{"formula": "MgO4S (100)", "sg": "I-4, #82", "case": "t_film = 5.2 Å", "xc": "DFT-r2SCAN", "surface energy [J/m²]": 0.3}
{"formula": "MnAl3 intermetallic", "sg": "P4_2/mnm, #136", "case": "(100) surface, t_film = 12.4 Å", "xc": "r²SCAN+rVV10", "remark": "doubtful: it includes the strain energy of another functional's geometry", "surface energy [J/m²]": 1.8}
{"formula": "TiTaW2 intermetallic", "sg": "F-43m, #216", "case": "(110) surface, t_film = 4.5 Å", "xc": "DFT-r2SCAN", "surface energy [J/m²]": 2.7}
{"formula": "AlAs2Ga3N2 (010)", "sg": "Cm, #8", "case": "t_film = 3.5 Å", "xc": "DFT (LDA)", "remark": "doubtful: it includes the strain energy of another functional's geometry", "surface energy [J/m²]": 0.3}
{"formula": "Mg2AuAg intermetallic", "sg": "Fm-3m, #225", "case": "(110) surface, t_film = 13.9 Å", "xc": "r²SCAN+D3(BJ)-ATM+SOC", "surface energy [J/m²]": 1.1}
{"formula": "PbCdSn2Te4 (lead cadmium tin telluride)", "sg": "C2/m, #12", "case": "(010) surface, t_film = 8.8 Å", "xc": "PET-OMat-S (machine-learned potential)", "surface energy [J/m²]": 0.1}
{"formula": "Hf2Pt2GaBi intermetallic", "sg": "I-42d, #122", "case": "(110) surface, t_film = 6.7 Å", "xc": "DFT-r2SCAN", "surface energy [J/m²]": 1.7}
{"formula": "AsGa2In2P3 (11-20)", "sg": "P3m1, #156", "case": "t_film = 4.0 Å", "xc": "PET-OMAD-S (machine-learned potential)", "surface energy [J/m²]": 0.5}
{"formula": "YbAl2Si2 (ytterbium aluminum silicide)", "sg": "P-3m1, #164", "case": "(11-20) surface, t_film = 4.1 Å", "xc": "DFT-r2SCAN", "surface energy [J/m²]": 1.1}
{"formula": "rock-salt GaTe (110)", "sg": "Fm-3m, #225", "case": "t_film = 4.1 Å", "xc": "MACE-MPA-0 (machine-learned potential)", "surface energy [J/m²]": 0.2}
{"formula": "BaAg4Sb2 (barium silver antimonide)", "sg": "P4_2/mnm, #136", "case": "(001) surface, t_film = 11.2 Å", "xc": "DFT-PBEsol", "surface energy [J/m²]": 0.7}
{"formula": "geikielite (MgTiO3)", "sg": "R-3", "case": "(10-11) surface, 8.3 Å film", "xc": "MACE-MPA-0 (machine-learned potential)", "surface energy [J/m²]": 1.2}